DFT results

| compound | case | functional | mean bond length from Ni to the ligand's alcohol OH [Å] | ⟨r(Ni–OH2)⟩ [Å] | number of hydrogen bonds donated to outer-sphere water molecules | no. of H-bonds accepted from outer H₂O |
|---|---|---|---|---|---|---|
| [Ni(C₂H₆O₂)(H₂O)₄]2+ cation in aqueous media | octahedral, triplet, ligand bound by 2 alcohol OH, protonated at coordinated alcohol O ×2; ligand, in any protonation state: ethylene glycol | B3LYP-D4/C-PCM with 12 explicit outer waters | 2.123 | 2.091 | 10 | 4 |